Calculated properties

The (001) surface plane of NbCoSi (niobium cobalt silicide) (space group P4/nmm) (d$_{slab}$ = 12.3 Å) was studied in HSE06 (remark: doubtful: it includes the strain energy of another functional's geometry), where its E$_{surf}$ equals 2.70 J/m^2. A neutral tin vacancy (V$_\text{Sn}$) in Mg$_2$SnSiN$_4$ (space group P222$_1$) (32-atom host supercell) was studied in HSE06 (remark: doubtful: two programs disagree under PBEsol), where its theoretical width of the largest electronic gap close to E$_F$ equals 1.573 eV and its net spin magnetisation per cell equals 4 μ_B. Within r2SCAN+D4, the (100) surface plane of MgZn$_3$O$_4$ (magnesium zinc oxide) (space group I4/mmm) (d$_{slab}$ = 10.6 Å) is found to have an IP of 4.91 eV. Zn$_4$Sn$_3$SiP$_8$ (space group C2) was studied in r2SCAN, where its mean bond length at the Zn site for 4-fold coordination equals 2.380 Å.